DFT results

We ran DFT (LDA) on orthorhombic O3 Pb1 Zr1 [Amm2, orthorhombic] (remark: doubtful: it includes the strain energy of another functional's geometry) and found that its total energy with respect to the Pbam structure is 11.45 meV per atom.